Simulation summary

Compound; Symmetry; Case; Method; Calculated band gap [eV]
MgSi₂; P4₂/mnm; -; MGGAC; 0.00
HgVS2; Pmc21; spins ferromagnetic; v2-sregTM; 0.00